Q: What does DFT (r2SCAN) give for CdZnSc4O8 (space group F-43m) (+1.5% shear strain between [110] and [001])?
A: The mean distance to the nearest neighbour is 2.085 Å, the shortest distance from O to its first shell of neighbours is 2.051 Å and the longest distance from O to its first shell of neighbours is 2.167 Å.

Q: What does revTPSS give for Pd2Si (space group P63/mmc)?
A: The density of states within about 0.2 eV of the Fermi level is 0.445 states/eV per atom.

Task: estimate the PET-MAD-S 1.6 (machine-learned potential) result for In$_{5}$Ga$_{3}$N$_{8}$ (space group #35).
Answer: volume 13.9 Å³/atom

Task: estimate the DFT-PBEsol result for ZnCo2S4 (space group Fd-3m) (+2.4% biaxial strain in the (110) plane, other dimensions held).
Answer: energy relative to the unstrained cell 14.21 meV/atom and mean in-plane stress, positive in tension 6.131 GPa

Task: estimate the PET-MAD-S 1.6 (machine-learned potential) result for NbW$_{4}$MoC$_{6}$ (space group #187) ((0001) in-plane biaxial strain of -2%).
Answer: volume 10.4 Å³/atom

Q: What does PET-OMat-S+D3(BJ) (machine-learned potential) give for HfZr$_{2}$TiO$_{8}$ (space group #8) ((010) in-plane biaxial strain of +0.75%)?
A: The volume is 13.7 Å³/atom.

Q: What does DFT (LDA) give for ZrGa$_{2}$ (space group #70)?
A: The density of states within about 0.2 eV of the Fermi level is 0.760 states/eV per atom.

Q: What does DFT-PBEsol give for TiSnSi$_{2}$O$_{8}$ (space group #143) (P3 site ordering, fraction of unlike pairs = 50%) (remark: doubtful: it includes the strain energy of another functional's geometry)?
A: The energy relative to the P3 order with 25% unlike pairs is -10.04 meV/atom.